Q: What does r2SCAN+rVV10 give for a bilayer of α-In2Se3-type In2S3 (fourfold side down) on α-In2Se3-type In2S3 (fourfold side up) with its upper layer shifted 5/12 of the cell's long diagonal from AcBbA AbBcA stacking (at +4% biaxial strain, sites lettered from the bottom, anions in capitals, AcBbA BcCaB is at 1/3) (remark: not checked against measurements)?
A: The interlayer sliding energy measured from the AcBbA BcCaB registry is 14.57 meV per unit cell, the vertical distance between the nearest atomic planes of adjacent layers is 3.000 Å and the electrostatic potential jump from the vacuum below to the vacuum above is 50.0 mV.